Simulation summary

When Hf-site Zr (site 1 of 2) in Hf4CaS8 in R-3m (1 of 8 replaced) is calculated with MACE-MPA-0 (machine-learned potential), the substitution energy is -0.1 eV.
We ran DFT-HSE06 on O-site F (next to 3 Hf) in lead hafnate in P-1 (1 of 18 replaced) and found that its substitution energy is 1.1 eV.
We ran DFT-r2SCAN on Ag-site In (site 1 of 2) in silver thiophosphate in Pmn2_1 (1 of 12 replaced) and found that its substitution energy is 0.1 eV.
We ran DFT (LDA) on As-site Si in a sheet of GeAsSe (1 of 12 replaced) (remark: doubtful: it includes the strain energy of another functional's geometry) and found that its substitution energy is 0.9 eV.
We ran r²SCAN+rVV10 on Se substituting for As in Ga6N2P3As in P3m1 (1 in 4) (remark: doubtful) and found that its substitution energy is 0.0 eV.
We ran r²SCAN+SOC on Mg substituting for Ag in stannite Ag2CdGeSe4 in I-42m (1 in 8) and found that its substitution energy is -1.6 eV.
We ran PET-OMat-S (machine-learned potential) on Sb-site Pt (site 1 of 2) in trigonal GST-147 (1 of 16 replaced) (remark: doubtful: it includes the strain energy of another functional's geometry) and found that its substitution energy is 0.3 eV.
We ran DFT-HSE06 on Au-site Ag in GaAu2Ba5 in Fmmm (1 of 8 replaced) (remark: doubtful: it includes the strain energy of another functional's geometry) and found that its substitution energy is 1.0 eV.
When Ta-site Au in B-tantalum pentoxide (1 of 12 replaced) is calculated with DFT-PBEsol, the substitution energy is 11.6 eV.
We ran DFT-HSE06 on Zr substituting for La in La2Cu2O5 in P42/m (1 in 8) (remark: doubtful: the cells may differ in a second way, such as a distortion that only some of them made, so their differences needn't come from the stated change) and found that its substitution energy is -0.6 eV.
We ran rev-vdW-DF2 on Nb-site Sb in Nb2Ta6CN3 in P2/m (1 of 4 replaced) (remark: doubtful: it includes the strain energy of another functional's geometry) and found that its substitution energy is 4.1 eV.
When Al-site Pt in AlNb2C MAX phase in P6_3/mmc (1 of 8 replaced) is calculated with BEEF-vdW (remark: doubtful: it includes the strain energy of another functional's geometry), the substitution energy is 0.2 eV.
When C-site Cl in Nb2CN in P6_3/mmc (1 of 8 replaced) is calculated with DFT-HSE06 (remark: doubtful: it includes the strain energy of another functional's geometry), the substitution energy is 1.2 eV.
When Nb-site Mo in WC-type niobium nitride in P-6m2 (1 of 18 replaced) is calculated with r²SCAN+SOC (remark: doubtful: it includes the strain energy of another functional's geometry), the substitution energy is 1.4 eV.
When Si-site Al in IrMoSi in Pnma (1 of 8 replaced) is calculated with DFT-PBEsol, the substitution energy is 1.0 eV.
We ran r²SCAN+SOC on In-site Cd in SnIn in P-6m2 (1 of 18 replaced) (remark: doubtful: it includes the strain energy of another functional's geometry) and found that its substitution energy is 0.1 eV.
We ran DFT-PBEsol on In-site Pb in Al4GaIn2P7 in Imm2 (1 of 4 replaced) and found that its substitution energy is 1.6 eV.
When Ag substituting for Sn in A15 Nb3Sn in Pm-3n (1 in 8) is calculated with MACE-MPA-0 (machine-learned potential), the substitution energy is 1.7 eV.
We ran MACE-MPA-0 (machine-learned potential) on Ga-site Pb in GaZr4Ge7 in C2 (1 of 4 replaced) and found that its substitution energy is 1.2 eV.
When Ga-site Pb (12-fold site) in Ga6Cu4La in P-6m2 (1 of 18 replaced) is calculated with r²SCAN+SOC (remark: doubtful: it includes the strain energy of another functional's geometry), the substitution energy is 1.3 eV.
When P substituting for S (site 1 of 5) in Zr2Sn3S5Se5 in P1 (1 in 10) is calculated with r²SCAN+D3(BJ), the substitution energy is 2.2 eV.
When Zn-site Al (site 2 of 4) in ordered Hg0.5Zn0.5S0.75Te0.25 in Pm (1 of 8 replaced) is calculated with DFT (LDA), the substitution energy is 0.0 eV.
We ran DFT-HSE06 on P substituting for As in Sc4AsTe3 in Cmmm (1 in 4) and found that its substitution energy is -0.4 eV.
When Ti substituting for Sc (site 3 of 3) in Sc5ZrRu6 in C2/m (1 in 10) is calculated with DFT-HSE06, the substitution energy is -0.5 eV.